Calculated properties

compound & symmetry & case & theory & remark & result \\
\hline
y-yttrium disilicate & - & S_O center (site 5 of 5), sublattice concentration 1/28 & RS-DDH & - & computed widest gap near the Fermi level 7.647 eV; computed gap between filled and empty levels 7.647 eV \\
AgMg₂Ca₃ & P4/mmm & Mn_Mg center, sublattice concentration 1/8 & PET-OMat-S (machine-learned potential) & - & substitution energy 1.25 eV \\
Mo4BSi & P4/mcc & (110) surface, 8.1 Å film & HSE06 & - & work function 4.15 eV \\
AlMnSi & Pnma & - & SCAN+rVV10 & doubtful: it includes the strain energy of another functional's geometry & formation energy -0.32 eV/atom \\